With HSEsol, we obtain for In$_4$MgSe$_7$ [C2] a calculated band gap of 1.70 eV.